Simulation summary

Compound	Symmetry	Case	Functional	Remark	Result
Ag6GeWS8	Pm	-	PBEsol	-	atomic volume 22 A^3/atom
cubic Ti3GaN4	Pm-3m	-	PBE	without LO-TO splitting	highest phonon wavenumber at q = 0 (without LO–TO splitting) 522 cm⁻¹
HfZrO4	P-4m2	+1.6% uniaxial strain along [110], other dimensions held	PBE	doubtful	hole effective mass (harmonic mean over directions) 1.515 mₑ
orthorhombic Fe3CoPt3Ni5	Pmm2	biaxial ε∥ = +3%, (001) plane	PBEsol	-	first-shell Fe bond distance (max.) 2.631 angstrom; strain perpendicular to the (001) plane -3.327 %